{"formula": "Fr2AgAuCl6", "sg": "I4/mmm", "xc": "HSE06", "calculated direct band gap [eV]": 1.949, "hole eff. mass (directional harmonic avg.) [m₀]": 0.616}
{"formula": "Pb5SSe3Te", "sg": "Cm", "case": "(010) surface, 8.7 Å film", "xc": "mBEEF", "calculated direct band gap [eV]": 1.526}